Simulation summary

formula & space group & functional & calculated E_gap [eV] \\
\hline
tetragonal BCu2LaZn2 & P4/mmm & HSE12s & 0.0 \\